Formula, Space group, Case, Functional, Energy of substitution [eV]
mitrofanovite Pt3Te4, R-3m, "N substituting for Te (site 2 of 2), 1 in 16", r2SCAN-L, 3.29